With r²SCAN, we obtain for RbK₃Au₂P₂ [Pm, #6] a lattice parameter along the a axis of 6.147 angstrom, a unit-cell edge length b of 6.259 angstrom and a c of 6.256 angstrom.

Calculations on copper on a lattice site (12-fold site) in delta-chromium metal (1 in 32) with r²SCAN yield a lattice parameter along the a axis of 4.507 angstrom, a mean dopant-site bond length (CN = 12) of 2.531 angstrom and a relative change in volume per atom of -0.116 %.

Calculations on BaCa₃Au₂O₄Cl₂ [Pm, #6] with TM yield a harmonic average of the effective mass of holes over crystal directions of 2.882 m0 and an enthalpy of mixing ΔH_mix from the R3̄m end members Ba₂AuO₂Cl and Ca₂AuO₂Cl of 25.67 meV per atom.

Calculations on the (110) surface of Ti₃Fe₂Ga [P4/mmm, #123] (6.2 Å film) with optB88-vdW (remark: doubtful: it includes the strain energy of another functional's geometry) yield a surface energy σ of 2.2 J m-2.

With rev-vdW-DF2, we obtain for Ca₄Ag₄Te₄ICl₃ [Cm, #8] (remark: doubtful: the cell and its end members may not have kept one structure) an enthalpy of mixing ΔH_mix from the R3̄m end members CaAgTeI and CaAgTeCl of 14.28 meV per atom.

Calculations on an iron atom occupying a bismuth lattice site in Ba₄ScBi₃O₁₂ [Im3̄m, #229] (1 in 6) with r²SCAN yield a lattice parameter along the a axis of 8.459 angstrom, a mean dopant-site bond length (CN = 6) of 2.062 angstrom and a relative change in volume per atom of -3.873 %.

With GGA-PBEsol, we obtain for Ti₃SiO₈ [P3m1, #156] (remark: doubtful: the cell and its end members may not have kept one structure) an enthalpy of mixing ΔH_mix from the P63/mmc end members SiO₂ and TiO₂ of 9.011 meV per atom.

Calculations on a neutral I-on-V antisite in a sheet of MgVI4 (36-atom cell) with GGA-PBEsol (remark: doubtful: the moment doesn't fit the electron count, so bands are partly filled on this k-mesh) yield a total magnetization of the cell of 13.4 μ_B and a largest single-site spin moment (m_max) of 2.575 μ_B.

With rev-vdW-DF2, we obtain for V8Rh [I4/mmm] a density of electronic states g(E) within roughly 0.4 eV on either side of the Fermi level of 1.161 states/eV per atom.

With HSE12s, we obtain for O substituting for F (site 3 of 3) in VB2F8 [C2/m] (3.12% O) a computed energy gap between occupied and unoccupied states of 3.356 eV, a total magnetization of the cell of 11 μ_B and a largest single-site spin moment (m_max) of 2.482 μ_B.

Calculations on In₂Ga₃AlP₄Sb₂ [Cm, #8] with r²SCAN+D4 (remark: doubtful: it includes the strain energy of another functional's geometry) yield an enthalpy of mixing ΔH_mix from the Cm end members In₅AlP₄Sb₂ and Ga₅AlP₄Sb₂ of 12.90 meV per atom.

With r²SCAN+D4, we obtain for MgAg₂SiS₄ [I4̄2m, #121] a computed VBM–CBM gap of 2.0 eV.

Calculations on an aluminum atom occupying a cobalt lattice site (site 2 of 3) in Fe₇Co₅Ni₂ [P4/mmm, #123] (10% Al) with r²SCAN yield a density of electronic states g(E) within roughly 0.4 eV on either side of the Fermi level of 0.689 states/eV per atom, a spin polarization around the Fermi energy of -60.45 %, a total magnetization of the cell of 61.16 μ_B and a largest single-site spin moment (m_max) of 3.185 μ_B.

Calculations on a scandium atom occupying an iron lattice site in FeCo₂Ga [Fm3̄m, #225] (1 in 8) with r²SCAN yield a density of electronic states g(E) within roughly 0.4 eV on either side of the Fermi level of 0.467 states/eV per atom, a spin polarization around the Fermi energy of -15.54 %, a total magnetization of the cell of 36.42 μ_B and a largest single-site spin moment (m_max) of 2.937 μ_B.

With r²SCAN+D4, we obtain for an antimony atom occupying a tellurium lattice site in Ca₄BiTe₂Br [I4/mmm, #139] (1 in 10) a substitution energy of 2.3 eV.

With HSE, we obtain for a neutral vacancy on the lead sublattice in langasite-type Pb₃Mn₃P₂TeO₁₄ (46-atom cell) (remark: not the ground state) a computed largest eigenvalue gap in the neighborhood of the Fermi level of 2.437 eV, a computed energy gap between occupied and unoccupied states of 2.437 eV, a total magnetization of the cell of 28 μ_B and a largest single-site spin moment (m_max) of 4.302 μ_B.